At the r2SCAN+SOC level, a neutral Ba vacancy in Ba2PdAu3Ga4 (P-4m2) (30-atom cell) shows a density of states within about 0.4 eV of the Fermi energy of 0.485 states/eV per atom. According to HSE06, a (010) slab of MoInO4 (Cmmm) (10.2 Å thick layer) (remark: doubtful: the run may have ended in a false, metastable or unconverged electronic or spin state) has a workfunction of 4.97 eV. At the r2SCAN+SOC level, Os substituting for Ru in RuAl2 (Fddd) (1 in 8) shows a substitution energy of 0.47 eV. At the HSE06 level, HfAu2Al (Fm-3m) shows a density of states within about 0.4 eV of the Fermi energy of 0.231 states/eV per atom. According to LDA, a neutral Ga vacancy (7-fold site) in Ba4Ga2O (P21/m) (28-atom cell, from the pure elements) (remark: doubtful: it includes the strain energy of another functional's geometry) has an energy of formation of 1.69 eV. At the PET-OMat-S (machine-learned potential) level, a (010) slab of Sc2ZrNiAu2Al3 (Amm2) (12.5 Å thick layer) shows an E_surf of 1.45 J m-2. According to r2SCAN, a neutral native Al interstitial in InAlPSb (P3m1) (vs. pure elements, 36 atoms/cell) has an energy of formation of 2.06 eV. At the PET-MAD-S 1.6 (machine-learned potential) level, a neutral Rh vacancy (14-fold site) in Rh3CuAl2 (P4/mmm) (24-atom cell, from the pure elements) shows an energy of formation of 2.08 eV.